First-principles data

At the DSH level, an In-for-Cd substitution in rhombohedral ordered Mg0.5Cd0.5I2 (R-3m) (1 of 4 replaced) (remark: doubtful: the k-mesh, or the interpolation on it, may be too coarse) shows a net spin magnetisation per cell of 0.500 Bohr magnetons and a largest atomic spin magnetic moment of 0.196 Bohr magnetons.

According to hybrid DFT (HSE06), a Ru-for-Pb substitution in orthorhombic PbO2 (Pnma) (1 of 8 replaced) has an average DOS within approximately ±0.4 eV of the Fermi level of 0.152 states/eV per atom.

At the DFT (r2SCAN) level, the rhombohedral KLaS2 (11-20) surface (R-3m) (film 4.2 angstroms in thickness) shows an EA of 1.52 eV.

At the DFT (PBEsol) level, the orthorhombic ordered In0.2Ga0.8Sb (100) surface (Imm2) (film 8.8 angstroms in thickness) shows an EA of 4.00 eV.

At the r2SCAN+D3(BJ)-ATM level, 4H-ZnS (P63mc) shows a theoretical width of the largest electronic gap close to EF of 2.793 eV and a theoretical ε(lowest unoccupied) − ε(highest occupied) of 2.793 eV. Experimentally, ZnS (P63mc) has a band gap of 3.85 eV (4H).

According to DFT (LDA), a Bi-for-Mg substitution in NiAs-type MgTe (P63/mmc) (1 of 24 replaced) (remark: doubtful: it includes the strain energy of another functional's geometry) has an energy of substitution of 2.48 eV.

According to DFT (PBEsol), Pd substituting for Ga in Ga2Se2Te (I41md) (1 in 12) (remark: doubtful: the moment doesn't fit the electron count, so bands are partly filled on this k-mesh) has a net spin magnetisation per cell of 0.556 Bohr magnetons and a largest atomic spin magnetic moment of 0.185 Bohr magnetons.

According to DFT (LDA), trigonal PtSeTe (P-3m1) has an average DOS within approximately ±0.4 eV of the Fermi level of 0.355 states/eV per atom.

According to vdW-DF-cx, Cu2La2O2SSe (P4mm) has a harmonic mean of the directional hole effective masses of 0.682 m0.

At the SevenNet-0 (machine-learned potential) level, orthorhombic CaNi2P4 (Fddd) shows a mean atomic volume of 16.5 Å^3/atom.

According to HSE03, the tetragonal W2Mo (101) surface (I4/mmm) (film 11.9 angstroms in thickness) has a WF of 4.05 eV.

According to DFT (r2SCAN), Cs3RbPd2Se4 (Cm) has a harmonic mean of the directional hole effective masses of 1.258 m0, an arithmetic mean of the Voigt and Reuss shear moduli of 11.32 GPa, a polycrystalline Young's modulus (Hill) of 30.01 GPa, a Rb2PdSe2–Cs2PdSe2 mixing energy (Immm endmembers as reference) of 4.394 meV per atom, a νH of 0.325 and a polycrystalline longitudinal elastic wave velocity vl of 2.884 km/s.

At the hybrid DFT (HSE06) level, monoclinic ordered BeSiSb0.5As1.5 (C2) shows a theoretical Eg of 1.42 eV.

According to EAM (force field), orthorhombic AuCu4 (Immm) has an arithmetic mean of the Voigt and Reuss shear moduli of 52.03 GPa, a polycrystalline Young's modulus (Hill) of 142.8 GPa, a νH of 0.373, a polycrystalline longitudinal elastic wave velocity vl of 4.648 km/s, a transverse sound velocity vt of the polycrystalline aggregate of 2.095 km/s and a θD from the mean sound velocity of 301.9 K.

According to HSE03, the cubic W4AlSe8 (001) surface (F-43m) (film 10.1 angstroms in thickness) has a theoretical Eg of 0.00 eV.

At the hybrid DFT (HSE06) level, cubic ordered Mg0.25Cd0.75Se (P-43m) shows a theoretical width of the largest electronic gap close to EF of 1.980 eV and a theoretical ε(lowest unoccupied) − ε(highest occupied) of 1.980 eV.

At the WC level, the tetragonal RuCuGa2 (110) surface (P4/mmm) (film 4.4 angstroms in thickness) (remark: doubtful: it includes the strain energy of another functional's geometry) shows a surface energy γ of 1.51 J m-2.

According to DFT (PBEsol), a S-for-N substitution in tetragonal Ba3NiN2O (P4/mmm) (1 of 8 replaced) (remark: doubtful: the moment doesn't fit the electron count, so bands are partly filled on this k-mesh) has a theoretical ε(lowest unoccupied) − ε(highest occupied) of 0.000 eV.

At the DFT (PBEsol) level, TiAu4 (I4/m) shows an arithmetic mean of the Voigt and Reuss shear moduli of 50.78 GPa, a polycrystalline Young's modulus (Hill) of 139.1 GPa, an elastic stiffness coefficient c11 of 226.6 GPa, an elastic stiffness coefficient c12 of 142.2 GPa, an elastic stiffness coefficient c13 of 163.9 GPa and an elastic stiffness coefficient c33 of 213.3 GPa.

At the CAM-B3LYP level, a Sn-for-Sb substitution (site 2 of 2) in monoclinic ordered AlAs0.4Sb0.6 (Cm) (1 of 9 replaced) (remark: doubtful: the cell isn't fully relaxed) shows a theoretical width of the largest electronic gap close to EF of 1.318 eV, a theoretical ε(lowest unoccupied) − ε(highest occupied) of 0.000 eV, a net spin magnetisation per cell of 0.500 Bohr magnetons and a largest atomic spin magnetic moment of 0.102 Bohr magnetons.

According to DFT (PBEsol), the tetragonal Fe3Pd5 (110) surface (P4/mmm) (film 7.6 angstroms in thickness) has a WF of 4.80 eV.

At the MACE-MPA-0 (machine-learned potential) level, monoclinic In3Au2Sb3P2 (C2/m) shows a formation enthalpy of 0.02 eV per atom.

At the DFT (LDA) level, orthorhombic In2Sn5 (Immm) shows a theoretical Eg of 0.00 eV.

At the DFT (PBEsol) level, the (100) surface of Zn2SnGeAs4 (I-4) (8.6 Å film) shows an EA of 4.67 eV.

According to HSE12, the (001) surface of La2Sb (Pnma) (21.0 Å film) has a WF of 2.64 eV.

At the SevenNet-0 (machine-learned potential) level, orthorhombic Ag4CuPd5 (Amm2) shows a formation enthalpy of -0.05 eV per atom.

According to hybrid DFT (HSE06), the monoclinic CuHgO2 (010) surface (C2/m) (film 4.5 angstroms in thickness) has a theoretical Eg of 1.25 eV.

At the DFT (PBEsol) level, a neutral Hf vacancy in rhombohedral ordered ScHf0.75Zr0.25N2 (R-3m) (calculated in a cell of 32 atoms) shows an average DOS within approximately ±0.4 eV of the Fermi level of 0.164 states/eV per atom.

At the SOGGA level, the tetragonal NbGa (101) surface (I41/amd) (film 10.7 angstroms in thickness) shows an average DOS within approximately ±0.2 eV of the Fermi level of 0.574 states/eV per atom.

According to DFT (PBEsol), the cubic TiNbMnRu (110) surface (F-43m) (film 4.3 angstroms in thickness) has an average DOS within approximately ±0.2 eV of the Fermi level of 1.186 states/eV per atom, a spin polarisation near the Fermi level of -28.25 % and a largest atomic spin magnetic moment of 1.431 Bohr magnetons.

At the BEEF-vdW level, the (100) surface of W2Mo8Cr (C2/m) (22.9 Å film) shows a WF of 4.46 eV.

According to hybrid DFT (HSE06), a Zr-for-Ti substitution in rhombohedral TiCu2Al4 (R3m) (1 of 4 replaced) has an average DOS within approximately ±0.4 eV of the Fermi level of 0.388 states/eV per atom.